Computed values

CsGeTaS5 (P-1, No. 2) / the Wannier-Mott model (on r2SCAN's masses and permittivity) / radius of the exciton by the Wannier-Mott model: 7.9 Å / binding energy of the exciton by the Wannier-Mott model: 0.150 eV
GaCuTe2 (C222, No. 21) / the Wannier-Mott model (on r2SCAN's masses and permittivity) / radius of the exciton by the Wannier-Mott model: 114.2 Å / binding energy of the exciton by the Wannier-Mott model: 0.005 eV